amorphous Ga-Zn-O with Ga:Zn = 5:1, Ga atom (bonded to 4 O; 3.61 Å from the defect) at an O vacancy with one H 3.9 Å away (charge -1; as H on metal; the missing O was bonded to 2 Ga and 2 Zn; the metals nearest to the vacant site are Ga at 1.4 Å, Ga at 1.7 Å, Ga at 2.1 Å, Ga at 3.0 Å and Ga at 3.6 Å) / DFT-r2SCAN (remark: such values missed their lab check; a learned potential made the glass; metals trap two of the electrons; the sign means little, as η is near 1) / NQCC C_Q for Ga-71 7.2 MHz / asymmetry ηQ of the quadrupole coupling tensor 0.99
amorphous Ga2O3, Ga atom (bonded to 5 O; 3.68 Å from the defect) at interstitial H (charge -1; as H on metal; nearest metals Ga at 1.6 Å, Ga at 2.0 Å, Ga at 2.7 Å, Ga at 2.9 Å and Ga at 2.9 Å) / HSE06 on r²SCAN geometries (remark: such values missed their lab check; a learned potential made the glass; usually not the lowest form at this charge) / NQCC C_Q for Ga-71 5.5 MHz
amorphous Ga-Zn-O with Ga:Zn = 2:1, Ga atom (bonded to 5 O; to 4 O without the defect; 3.88 Å from the defect) at interstitial H (charge -1; as a hydroxyl; nearest metals Ga at 2.5 Å, Zn at 2.5 Å, Zn at 2.5 Å, Zn at 2.6 Å and Ga at 2.7 Å) / DFT-r2SCAN (remark: such values missed their lab check; a learned potential made the glass; metals trap two of the electrons; includes a lasting rearrangement of the glass) / NQCC C_Q for Ga-71 19.9 MHz / asymmetry ηQ of the quadrupole coupling tensor 0.69
amorphous In-Ga-O with In:Ga = 1:2, Ga atom (bonded to 5 O at 1.87 to 1.98 Å) (the lower in coupling of 2 such), pristine, quenched model 7 / r²SCAN with semicore states (remark: such values missed their lab check; a learned potential made the glass) / NQCC C_Q for Ga-71 11.0 MHz
amorphous In-Ga oxide (In:Ga = 1:5), Ga atom (bonded to 5 O at 1.91 to 2.00 Å), defect-free, quenched sample 6 / LAK on r²SCAN geometries (remark: such values missed their lab check; a learned potential made the glass) / NQCC C_Q for Ga-71 14.7 MHz
amorphous In-Ga-Zn oxide (In:Ga:Zn = 1:4:1), Ga atom (bonded to 4 O; 3.98 Å from the defect) at an O vacancy (charge 0; the missing O was bonded to 1 In and 2 Ga; nearest metals Ga at 1.8 Å, In at 1.8 Å, Ga at 2.6 Å, Ga at 3.3 Å and Ga at 3.3 Å) / DFT-r2SCAN (remark: such values missed their lab check; a learned potential made the glass) / NQCC C_Q for Ga-71 18.9 MHz / asymmetry ηQ of the quadrupole coupling tensor 0.65
amorphous Ga-Zn oxide (Ga:Zn = 1:1), Ga atom (bonded to 4 O; 3.88 Å from the defect) at an O vacancy holding two H (charge 0; as two H on metals; the missing O was bonded to 2 Ga and 1 Zn; nearest metals Ga at 1.7 Å, Ga at 2.0 Å, Zn at 2.4 Å, Zn at 3.0 Å and Zn at 3.3 Å) / DFT-r2SCAN (remark: such values missed their lab check; a learned potential made the glass) / NQCC C_Q for Ga-71 14.5 MHz / asymmetry ηQ of the quadrupole coupling tensor 0.70